Calculated properties

Q: What does PBEsol give for Ti6NbAl5 (space group P2/m)?
A: The formation energy is -0.34 eV/atom.

Task: estimate the N12 result for ZrW2O8 (space group P-3m1) (remark: doubtful: it includes the strain energy of another functional's geometry).
Answer: formation energy -2.43 eV/atom

Q: What does optPBE-vdW give for Mo2RuNiSi2 (space group F-43m) (remark: doubtful: it includes the strain energy of another functional's geometry)?
A: The formation energy is -0.04 eV/atom.

Task: estimate the PET-OMat-S (machine-learned potential) result for Ba2AgIn4Al3 (space group P-4m2).
Answer: formation energy -0.30 eV/atom